| Formula | Space group | System | Method | Lowest optical-branch frequency at the BZ center (negative for an imaginary mode) [cm^-1] |
|---|---|---|---|---|
| orthorhombic PtSi | - | uniaxially strained by +1% along [001] | PBEsol | 12.90 |
| H₄SnN₂F₂ | C2/m | - | LDA | 105.0 |